r²SCAN+rVV10 predicts that Sr2CuO2Cl2 (SCOC) [I4/mmm, no. 139] has a ΔH_f of -2.45 eV per atom.
PBEsol predicts that LaGa2 [P6/mmm, no. 191] (-2.4% biaxial strain parallel to (11-20)) (remark: without LO-TO splitting) has a top zone-centre optical mode of 262 cm-1.
GLLB-SC gives Pb2SrCaSe4 [P2/m, no. 10] a hole eff. mass (directional harmonic avg.) of 0.391 m_0.
PET-OMat-S (machine-learned potential) gives Sc3Pt [Cmcm, no. 63] a B_0 of 71 GPa.
PBEsol gives TiRu2Si [Fm-3m, no. 225] an atomic volume of 13.1 Å³/atom.
r2SCAN gives MnRhCoAl [P42/mmc] a density of states N(E) averaged over approximately E_F ± 0.4 eV of 0.573 states/eV per atom, a spin polarisation near the Fermi level of 10.61 %, a largest atomic spin magnetic moment of 3.433 Bohr magnetons and an energy relative to the F-43m ordering of 19.27 meV atom⁻¹.
HSE06 gives Pb6SSeTe4 [Cm, no. 8] (-1% biaxial strain parallel to (100)) a lattice parameter along the a axis of 19.65 Å, a b lattice parameter of 4.454 Å, a unit-cell parameter c of 8.999 Å, a crystallographic density D_x of 8.075 g/cm³, a mean NN distance of 3.080 Å and a minimum first-shell coordination distance d_min of Se of 3.039 Å.
r2SCAN predicts that Pt2Al [Pmma, no. 51] (-1% biaxial strain parallel to (100)) has an atomic volume of 14.5 Å³/atom.